Computed values

crystal, symmetry, functional, result
Ca8Rh3Ag2, Cmmm, r2SCAN, electron occupation of the 4d subshell per rhodium atom 9.1; normalized first moment of the occupied Rh 4d projected density of states about EF -1.63 eV; electron occupation of the 4d subshell per silver atom 9.9; normalized first moment of the occupied Ag 4d projected density of states about EF -5.20 eV
Hf3Ti2In3, P6_3/mcm, r2SCAN, electron occupation of the 5d subshell per hafnium atom 3.0; normalized first moment of the occupied Hf 5d projected density of states about EF -1.47 eV; electron occupation of the 3d subshell per titanium atom 2.8; normalized first moment of the occupied Ti 3d projected density of states about EF -1.15 eV; electron occupation of the 5s subshell per indium atom 1.1; normalized first moment of the occupied In 5s projected density of states about EF -5.97 eV